DFT results

Task: estimate the PBEsol result for SnTl$_{2}$H$_{5}$F [I4mm, no. 107].
Answer: cell volume per atom 15 Å³ per atom